First-principles data

(001) orthorhombic Nb3Ru surface in Cmcm, no. 63, 4.5 Å thick film by DFT-r2SCAN => surface energy 2.47 J m⁻²
(010) orthorhombic V7Ru5 surface in Cmmm, no. 65, 18.9 Å thick film by DFT-HSE06 (remark: doubtful: it includes the strain energy of another functional's geometry) => surface energy 2.63 J m⁻²
(010) orthorhombic Ta2Pd surface in Fmmm, no. 69, 12.8 Å thick film by MS0 (remark: doubtful: it includes the strain energy of another functional's geometry) => surface energy 2.54 J m⁻²
(100) orthorhombic InAlPAs surface in Pmm2, no. 25, 10.2 Å thick film by DFT-r2SCAN => surface energy 0.78 J m⁻²